Formula & Symmetry & System & Functional & Remark & Result \\
\hline
Co & Fm-3m & ferromagnetic & RPBE & - & bulk modulus from uniform scaling of the cell at fixed fractional coordinates 189 GPa \\
am-W$_{50}$Si$_{20}$N$_{30}$ & - & non-spin-polarized & DFT (r2SCAN) & not checked against measurements; a learned potential made the glass; rough, from one cell & bulk modulus 250 GPa \\